{"compound": "Ta2O5 glass", "system": "reaction Ta-O + HBr → Ta-Br + H-O of one molecule with one Ta-O bond, at one 1.9 Å bond picked for a low transition state and for a low product, with the attacked Ta bonded to 5 O, and the leaving O to 2 Ta at an angle of 147° to the bond", "method": "r2SCAN+rVV10", "remark": "this method missed its lab check on reaction energies; a learned potential made the glass; other bonds change too; the search is unsure in glasses with a metal; the attacked bond doesn't fully break", "change in Gibbs free energy on reaction at 1 bar per gaseous species and 25 °C [eV]": 0.20, "change in Gibbs free energy on reaction at 1 bar per gaseous species and 400 °C [eV]": 0.81, "change in Gibbs free energy on reaction at 1 bar per gaseous species and 900 °C [eV]": 1.59}
{"compound": "amorphous SiBCN with 8 at.% H (Si28B24N54C8H10 model)", "system": "reaction B-C + CH3OH → B-OCH3 + H-C of one molecule with one B-C bond, at one 1.64 Å bond picked for a low transition state, with the attacked B bonded to 1 N and 2 C, and the leaving C to 2 B and 2 Si at angles of 91°, 117° and 121° to the bond", "method": "r2SCAN+rVV10", "remark": "this method missed its lab check on reaction energies; the glass is a bond-switching model; this glass's gap and easiest reactions may be those of defects; the molecule splits at another bond first", "change in Gibbs free energy on reaction at 1 bar per gaseous species and 25 °C [eV]": -1.38, "change in Gibbs free energy on reaction at 1 bar per gaseous species and 400 °C [eV]": -0.61, "change in Gibbs free energy on reaction at 1 bar per gaseous species and 900 °C [eV]": 0.37}
{"compound": "GeS2 glass", "system": "reaction S-S + HCl → S-Cl + H-S of one molecule with one S-S bond, at one 2.06 Å bond picked as typical, with the attacked S bonded to 1 S and 1 Ge, and the leaving S to 1 S and 1 Ge at an angle of 95° to the bond", "method": "r2SCAN+rVV10", "remark": "this method missed its lab check on reaction energies; a learned potential made the glass", "change in Gibbs free energy on reaction at 1 bar per gaseous species and 25 °C [eV]": 0.82, "change in Gibbs free energy on reaction at 1 bar per gaseous species and 400 °C [eV]": 1.30, "change in Gibbs free energy on reaction at 1 bar per gaseous species and 900 °C [eV]": 1.91}
{"compound": "amorphous WO3", "system": "reaction W-O + H2O → W-OH + H-O of one molecule with one W-O bond, at one 1.76 Å bond picked for a low transition state, with the attacked W bonded to 5 O, and the leaving O to 2 W at an angle of 126° to the bond", "method": "r2SCAN+rVV10", "remark": "this method missed its lab check on reaction energies; a learned potential made the glass; other bonds change too; its cells are open ones, with large voids; the search is unsure in glasses with a metal", "change in Gibbs free energy on reaction at 1 bar per gaseous species and 25 °C [eV]": -0.64, "change in Gibbs free energy on reaction at 1 bar per gaseous species and 400 °C [eV]": -0.02, "change in Gibbs free energy on reaction at 1 bar per gaseous species and 900 °C [eV]": 0.76}
{"compound": "a-SiO2 (normal density, bond-switching model)", "system": "reaction Si-O + HBr → Si-Br + H-O of one molecule with one Si-O bond, at one 1.64 Å bond picked for a low transition state, with the attacked Si bonded to 4 O, and the leaving O to 2 Si at an angle of 113° to the bond", "method": "r2SCAN+rVV10", "remark": "this method missed its lab check on reaction energies; the glass is a bond-switching model", "change in Gibbs free energy on reaction at 1 bar per gaseous species and 25 °C [eV]": 1.06, "change in Gibbs free energy on reaction at 1 bar per gaseous species and 400 °C [eV]": 1.61, "change in Gibbs free energy on reaction at 1 bar per gaseous species and 900 °C [eV]": 2.31}
{"compound": "SrTiO3 glass", "system": "reaction Sr-O + HF → Sr-F + H-O of one molecule with one Sr-O bond, at one 2.65 Å bond picked as typical, with the attacked Sr bonded to 7 O, and the leaving O to 1 Ti and 3 Sr at angles of 101°, 116° and 125° to the bond", "method": "r2SCAN+rVV10", "remark": "this method missed its lab check on reaction energies; a learned potential made the glass; other bonds change too; the search is unsure in glasses with a metal; the molecule falls apart with no barrier", "change in Gibbs free energy on reaction at 1 bar per gaseous species and 25 °C [eV]": -0.54, "change in Gibbs free energy on reaction at 1 bar per gaseous species and 400 °C [eV]": 0.05, "change in Gibbs free energy on reaction at 1 bar per gaseous species and 900 °C [eV]": 0.81}
{"compound": "Si4O5N2 glass", "system": "reaction Si-N + H2 → Si-H + H-N of one molecule with one Si-N bond, at one 1.74 Å bond picked as typical, with the attacked Si bonded to 2 O and 2 N, and the leaving N to 3 Si at angles of 115° and 126° to the bond", "method": "r2SCAN+rVV10", "remark": "this method missed its lab check on reaction energies; a learned potential made the glass", "change in Gibbs free energy on reaction at 1 bar per gaseous species and 25 °C [eV]": 1.45, "change in Gibbs free energy on reaction at 1 bar per gaseous species and 400 °C [eV]": 1.94, "change in Gibbs free energy on reaction at 1 bar per gaseous species and 900 °C [eV]": 2.60}
{"compound": "HfSiO4 glass", "system": "reaction Si-O + CH3OH → Si-OCH3 + H-O of one molecule with one Si-O bond, at one 1.6 Å bond picked for a low transition state, with the attacked Si bonded to 4 O, and the leaving O to 2 Si at an angle of 130° to the bond", "method": "r2SCAN+rVV10", "remark": "this method missed its lab check on reaction energies; a learned potential made the glass; the search is unsure in glasses with a metal; the molecule splits at another bond first; the attacked bond doesn't fully break", "change in Gibbs free energy on reaction at 1 bar per gaseous species and 25 °C [eV]": -0.15, "change in Gibbs free energy on reaction at 1 bar per gaseous species and 400 °C [eV]": 0.58, "change in Gibbs free energy on reaction at 1 bar per gaseous species and 900 °C [eV]": 1.51}